| Formula | Space group | System | Theory | Remark | Result |
|---|---|---|---|---|---|
| a-InGaO (In:Ga = 1:5) | - | O atom (bonded to 2 In and 1 Ga; 3.02 Å from the defect) at an O vacancy holding one H (charge +1; as H on metal; the missing O was bonded to 3 Ga; nearest metals Ga at 1.7 Å, Ga at 2.1 Å, Ga at 2.2 Å, Ga at 3.4 Å and Ga at 3.6 Å) | r2SCAN | not checked against measurements; a learned potential made the glass; the structure isn't a minimum in HSE06; without the cell's charged background, about 0.2 eV higher per unit of positive charge; with the core hole its sign may differ | initial-state O 1s binding energy relative to the average for oxygen in the defect-free film -0.34 eV; initial-state O 1s core-level shift (CLS) from the same atom's binding energy in the pristine structure 0.20 eV |
| In-site As near the HfO2/InAs(001) interface with indium-terminated InAs | - | 6.7 Å into the InAs from interface 2, the lower cation-terminated (001) face of InAs against HfO2, at a site bonded to 4 As | TASK | one site in one model; the same calculation in HSE06 missed its lab check | defect effective U parameter centered on charge state +1 0.28 eV |
| nitrogen-containing SiO2 on the ±(0001) surfaces of 4H-SiC | - | O atom (bonded to 3 Si at 1.75 to 1.76 Å; 4.2 Å from the defect's centre; 3.1 Å into the amorphous SiO2 from the interface at the Si face (0001) of 4H-SiC) at an O vacancy (charge +1; spin moment 1 μB; 5.4 Å into the amorphous SiO2 from the interface at the C face (000-1) of 4H-SiC) in a stack | HSE06 | one small model of the interface; the carrier is trapped on other atoms nearby | oxygen partial atomic charge (IAO scheme, ground state) -0.87 e |
| HCHO* → CH2* + O* on Si-terminated HfSi(210) (b < c < a) | - | - | r2SCAN+rVV10//rev-vdW-DF2 | not checked against measurements | ΔrE for separately adsorbed species -1.75 eV |
| vacant Si site near the boundary between Al2O3 and a Si(001) substrate | - | 1.8 Å into the Si from interface 2, the lower (001) face of Si against Al2O3, at a site bonded to 4 Si | HSE06 | one site in one model; a nearby site is lower; a lower state of another sort isn't counted; the defect moves or rebonds away from this site; includes a wider rearrangement of the stack; the carrier is trapped on other atoms nearby; this method missed its lab check | defect effective U parameter centered on charge state 0 1.91 eV; defect effective U parameter centered on charge state -1 0.03 eV |
| hydroxyl-covered β-Ga2O3(010) surface bearing 5.8 terminal and 5.8 bridging OH groups nm⁻² | - | reaction O-In(acac)2* + H2O → O-In(OH)(acac)* + Hacac (co-reactant's ligand exchange; following O-H* + In(acac)3 → O-In(acac)2* + Hacac; the grafted In is bonded to one O and two OH of the surface), 1.37 nm² slab cell | rev-vdW-DF2//r2SCAN+rVV10 | not checked against measurements; the reference surface relaxed to a lower form | adsorption energy prior to reaction, negative for binding -0.96 eV; reaction energy after desorption of the gaseous product, relative to the separated reactants 0.42 eV; best-site reaction energy including product desorption, from separated reactants to separated products (best of the sites found) -0.08 eV; E(adsorbed products) − E(separated reactants), before desorption 0.39 eV; energy needed to release the adsorbed product into the gas phase 0.03 eV |
| a-GaZnO (Ga:Zn = 1:1) | - | O atom (neighbours Ga at 1.86 Å (which has 4 O), Ga at 1.90 Å (4 O), Zn at 1.93 Å (4 O)), non-defective cell, melt-quench realization 7, spectrum broadened by 1 eV, photon energies calibrated using the experimental ZnO peak | r2SCAN with a full core hole | not checked against measurements; a learned potential made the glass | maximum cross-section σ_max of the 1st of 2 O K-edge absorption peaks 1.48 Mb; O K-edge absorption cross section at the 2nd of 2 peaks 0.96 Mb |
| TiF4* scission to TiF3* + F* on Al-terminated Al3Ti (110) precovered by 15.0 F nm⁻² | - | simulation cell of 1.4 nm² in the surface plane | RPBE//rev-vdW-DF2 | the layer has a lower arrangement that the search missed; the surface itself rearranges; the layer rearranges into a higher form than its reference, and a lower one may exist; may include a further rebuilding of the surface; a lower path, on which other bonds change too, may exist; only an estimate, as no saddle converged; it binds differently on the clean surface | ΔEa,app (covered − clean), with gas-phase reference states 3.82 eV |
| 2H-MoSe2 | P63/mmc | interstitial K (K_i) | DD-RSH-CAM + a hydrogenic model with r2SCAN's band mass | a lower state may be missing; this method missed its lab check | (1+/0) charge transition level above the VBM 1.33 eV; donor ionization energy (1+/0) 0.05 eV |
| otherwise clean AlSb(110) | - | reaction C2H5* + H* → C2H6(g) (recombinative desorption) at two top atoms that face each other across a trough (Al-C2H5 and Sb-H), 1.61 nm² cell | rev-vdW-DF2//r2SCAN+rVV10 | r2SCAN+rVV10 missed its lab check on barriers | activation energy 0.89 eV; ΔE‡_rev (adsorbed products) 1.68 eV |
| a-InGaZnO (In:Ga:Zn = 2:3:1) | - | O atom (of a hydroxyl; neighbours Ga at 2.03 Å (which has 5 O), Ga at 2.05 Å (6 O), Ga at 2.28 Å (6 O); H at 0.978 Å; 0.98 Å from the defect) at interstitial H (charge +1; as a hydroxyl; nearest metals Ga at 2.4 Å, Ga at 2.5 Å, In at 2.7 Å, Ga at 2.9 Å and Ga at 3.0 Å) | LAK on r2SCAN geometries | such values missed their lab check; a learned potential made the glass; the sign means little, as η is near 1 | oxygen-17 quadrupolar coupling C_Q -6.31 MHz; EFG asymmetry parameter η 0.81 |
| interfacial Si dangling bond (O₂Si back-bonds) at the Si(001)/SiO2 interface, structural model 2 | - | 0.9 Å into the amorphous SiO2 from interface 1, total charge 0, reaction: Si-H + NH3 → Si-NH2 + H2 | HSE06 | one path at one site in one model; not checked against measurements | initial-state energy relative to the isolated neutral passivated site and gas-phase NH3 0.00 eV; energy of the activated complex (ref. charge-neutral passivated site alone and free NH3) 1.31 eV; final-state energy relative to the isolated neutral passivated site and gas-phase NH3 0.51 eV |
| a-GaZnO (Ga:Zn = 1:2) | - | O atom (bonded to 4 Zn; 3.33 Å from the defect) at an O vacancy with one H 3.9 Å away (charge -1; as H on metal; the missing O was bonded to 4 Zn; the metals nearest to the vacant site are Zn at 1.6 Å, Zn at 1.8 Å, Zn at 1.9 Å, Zn at 2.1 Å and Zn at 2.9 Å) | r2SCAN | not checked against measurements; a learned potential made the glass; it may ionize in a larger cell; metals trap two of the electrons, and in HSE06 such forms are almost never as stable as charge +1; without the cell's charged background, about 0.2 eV higher per unit of positive charge; with the core hole its sign may differ | initial-state O 1s binding energy relative to the average for oxygen in the defect-free film -0.21 eV; initial-state O 1s core-level shift (CLS) from the same atom's binding energy in the pristine structure -0.11 eV |
| amorphous InGaZnO4 slab, bare before 7.7 HCl per nm² were added | - | recoil ejection of ZnCl from the surface, Zn at z_top − 0.91 Å (z_top = highest atom), ZnCl kicked as one unit along the outward normal with its shared ligands, bonded to the surface via 1 Zn-O, 2 Zn-Cl and 1 Cl-Zn, A = 1.16 nm², T = 0 K, 5.208 eV recoil, single trajectory, fragment = kicked atoms + ligands that went with them − any that came off | r2SCAN molecular dynamics | may be off, as the trajectory didn't conserve energy well; a learned potential made the glass | sphere-integrated spin magnetization of the escaping fragment at 17.8 fs 0.00 μB; sphere-integrated spin magnetization of the escaping fragment at 35.8 fs 0.00 μB; sphere-integrated spin magnetization of the escaping fragment at 59.8 fs 0.00 μB; sphere-integrated spin magnetization of the escaping fragment at 89.8 fs 0.00 μB; sphere-integrated spin magnetization of the escaping fragment at 130.3 fs 0.00 μB; sphere-integrated spin magnetization of the escaping fragment at 173.8 fs 0.00 μB |
| GaP | - | O–H complex (O_P–H_i), charge +1, spin 1/2, about Cs symmetry, nucleus: Ga with 4 P at 2.36 Å, 3.74 Å from the atom with the most spin | r2SCAN on HSE06 geometries | this charge is never the stable one | spin density integrated over the atom's Voronoi cell 0.019 electrons |
| C | Fd-3m | substitutional In impurity (In_C), charge +1, spin 1, about C3v symmetry, nucleus: C with 4 C at 1.52 to 1.55 Å, 2.28 Å from the atom with the most spin, mean of 6 alike | HSE06 | - | isotropic ¹³C hyperfine coupling constant 11.6 MHz; anisotropic ¹³C HFC A_aniso (A∥ = A_iso + 2A_aniso) 2.80 MHz; spin density integrated over the atom's Voronoi cell 0.040 electrons; site-projected net spin of s character (PAW sphere) 0.004 electrons; l = 1 component of the spin population in the atom's PAW sphere 0.027 electrons |
| Si-Ge bond breaking by HF2⁻(aq) in SiGe modeled as a Si(OH)3-Ge(GeH3)3 cluster | - | microsolvated by 3 extra waters, 1 mol/L etchant, associative route | B3LYP-D4/C-PCM | this method missed its lab check; ωB97M-V's barriers for Ge and SiGe are far above those from measured etch rates | Gibbs free energy rise ΔG (25 °C, between the two barrier-defining points of ωB97M-V) 55.3 kJ/mol |
| rutile-phase GeO2 (space group P42/mnm) with 2.08% of the Ge atoms replaced by Ti (7.5×10²⁰ cm⁻³) | - | periodic dopants in charge state q = 0, undoped lattice parameters from r2SCAN, w/o SOC | TASK on r2SCAN geometries | not checked against measurements | computed mean energy of the Ti d level in the gap (above the valence band edge) 3.13 eV; computed bottom of the Ti d level in the gap (above the valence band edge) 3.13 eV; computed top of the Ti d level in the gap (above the valence band edge) 3.14 eV; filling of the Ti d level in the gap 0.0 %; share on Ti of the Ti d level in the gap 87 % |
| reaction IrCp(CO)2* + O* → Ir(CO)2* + cyclo[CH(O)CHCHCHCH]* on Ir(100) | - | - | RPBE//rev-vdW-DF2 | an adsorbate's ring lies on the surface, and has nearly left its metal; a much lower path may exist | reaction barrier referenced to the separately adsorbed reactants 1.48 eV |
| Si(100)(2×1) with two H atoms per dimer (one on each Si) | - | etch step (*Si)2(*SiH)Si• + CF4(g) → (*Si)2(*SiH)SiF + CF3(g) (the dangling bond taking F from CF4), periodic slab with a lateral area of 1.18 nm² | transition-state theory on RPBE//r2SCAN+rVV10 | r2SCAN+rVV10 missed its lab check on barriers; semilocal DFT tends to lower or remove radicals' barriers | log10 of the reaction rate per free site in s⁻¹ from the gas phase at 1 Torr and 25 °C -16.8; log10 of the reaction rate per free site in s⁻¹ from the gas phase at 1 Torr and 250 °C -8.1; log10 of the reaction rate per free site in s⁻¹ from the gas phase at 1 Torr and 600 °C -3.2 |
| Si2Cl6 precursor or reactant on an unpassivated monoclinic HfO2(001) surface | - | coverage 0.95 per nm², reacted: split into Si2Cl4 (on O) and 2 × Cl (on Hf), 2 Si-Cl bonds opened | rev-vdW-DF2//r2SCAN+rVV10 | not checked against measurements; the surface is metastable, as it has a lower form; other products may be lower | energy change on reactive adsorption of the gas-phase molecule (negative if exothermic) -4.26 eV |
| GaN | - | Be–F complex (Be_Ga–F_i), charge 0, atom: Be with 1 F at 1.62 Å and 3 N at 1.72 to 1.79 Å, part of the defect | PBEsol ΔSCF on r2SCAN geometries | such values missed their lab check, which had only other elements | Be 1s core-level binding energy shift relative to substitutional Be on the Ga site in charge state -1 0.81 eV |
| O2Ru | P42/mnm | interstitial S (S_i), most stable site, S next to 3 O, host Ru displaced off the lattice sites | r2SCAN | run without spin, though r2SCAN would give the crystal moments | closest S-O contact 1.50 angstrom; off-center displacement of S from the vacancy at the nearest ideal Ru site 0.70 angstrom |
| an antiparallel bilayer of Bi2SeTe2 sliding from AbCaB CbAcB to AbCaB AcBaC stacking | - | sites lettered from the bottom, anions in capitals | rev-vdW-DF2 | not checked against measurements | fixed lattice constant (a = a_monolayer) 4.295 angstrom; change in the vacuum-to-vacuum electric potential difference, top minus bottom -101.6 mV; switchable out-of-plane polarization P_2D (half the absolute change in dipole per area) 0.450 pC/m; monolayer 2D elastic constant C11 60.2 N/m; monolayer 2D elastic constant C12 14.9 N/m |
| the aqueous cleavage of the Ta-O bond of TaO(OH)2-OTaO(OH)2 (a cluster model of Ta2O5) by F⁻ | - | 4 further explicit waters, etchant at 1 mol/L, a path on which the metal first binds the new group | LC-ωPBE-D3(BJ)/SMD//B3LYP-D4 | this method missed its lab check; the metal has fewer neighbors than in many solids, so may react far more easily than its film; the metal may hold too few waters; ωB97M-V's barriers on metals are below measured ones; forms with a further bridge, which can be much lower, were left out | Gibbs energy of activation at 25 °C taken as the largest increase from the reactants or any preceding minimum 58.9 kJ/mol; log10 of the Eyring rate constant per bond (s⁻¹) at 25 °C and 1 M etchant 2.5 |
| AsGa | - | Au substitutional on Ga (Au_Ga), spin-polarized, total moment 3 μB at charge state +1 and 2 μB at charge state 0 | HISS | the spin is unsure; such values missed their lab check | emission bandwidth at 0 K for electron capture by a center of charge +1 0.11 eV |
| c-BN | - | Mg substitutional on B (Mg_B), charge 0, spin 1/2, about C3v symmetry, nucleus: N with 3 B at 1.53 Å and 1 Mg at 1.87 Å, with the most spin | r2SCAN on HSE06 geometries | - | ¹⁴N NQCC -0.42 MHz; spin density integrated over the atom's Voronoi cell 0.307 electrons |
| Co(0001) surface, no adsorbates or surface termination groups | - | reaction WF4* → WF3* + F* (further dissociation; following WF6 → WF5* + F* and then WF5* → WF4* + F*; the grafted W is bonded to five Co of the surface), 0.84 nm² slab cell | transition-state theory on rev-vdW-DF2//r2SCAN+rVV10 | not checked against measurements; a higher saddle may lie on the way | base-10 logarithm of the barrier-crossing rate constant in s⁻¹ at 100 °C -2.4; base-10 logarithm of the barrier-crossing rate constant in s⁻¹ at 200 °C 1.0; base-10 logarithm of the barrier-crossing rate constant in s⁻¹ at 300 °C 3.2; base-10 logarithm of the barrier-crossing rate constant in s⁻¹ at 400 °C 4.8 |
| solid Zr(C13H14)(OMe)(Me) (C13H14 has SMILES CC(C)(c1ccc[cH-]1)c1ccc[cH-]1) | - | P21/c molecular crystal with 4 formula units in the primitive unit cell | r2SCAN-D4//rev-vdW-DF2 | the same calculation in rev-vdW-DF2 missed its lab check on differences between like compounds; melting and decomposition are ignored; this method overstates metal-organics' vapor pressures, on average over tenfold | log₁₀(P_sat/Pa) at 25 °C 0.7; log₁₀(P_sat/Pa) at 50 °C 2.0; log₁₀(P_sat/Pa) at 100 °C 4.0; log₁₀(P_sat/Pa) at 150 °C 5.5; T_sub at a vapor pressure of 1 Torr 327 K |
| interstitial Re in amorphous Ti37Al27C36 | - | relaxed from the largest voids, site-averaged | r2SCAN | not checked against measurements; a learned potential made the glass; an estimate, as the glass settled further at some sites | formation energy in the Re-rich limit (bulk Re reference) 0.13 eV |
| ligand-exchange pathway from GeH2Cl2 + SiH4 to GeH3Cl + SiH3Cl in the gas phase | - | - | transition-state theory with Eckart tunneling on CCSD(T)//ωB97X-D3(BJ) | not checked against measurements; its basis overbinds saddles with such heavy atoms, so the barrier is probably too low | log₁₀ of the second-order rate constant (cm³ molecule⁻¹ s⁻¹) in the infinite-pressure limit at 100 °C -36.9; log₁₀ of the second-order rate constant (cm³ molecule⁻¹ s⁻¹) in the infinite-pressure limit at 200 °C -31.8; log₁₀ of the second-order rate constant (cm³ molecule⁻¹ s⁻¹) in the infinite-pressure limit at 300 °C -28.4; log₁₀ of the second-order rate constant (cm³ molecule⁻¹ s⁻¹) in the infinite-pressure limit at 400 °C -26.0 |
| reaction H2O* + I* → HI* + OH* on Al-terminated D023-ZrAl3(110) | - | - | harmonic transition-state theory on rev-vdW-DF2 | this method missed its lab check on barriers | log10 of the site-normalized forward rate constant in s⁻¹ at unit coverages, 200 °C 5.6; log10 of the site-normalized forward rate constant in s⁻¹ at unit coverages, 300 °C 6.7; log10 of the site-normalized forward rate constant in s⁻¹ at unit coverages, 400 °C 7.5; log10 of the reverse reaction rate per site in s⁻¹ at unit coverages and 300 °C 10.3 |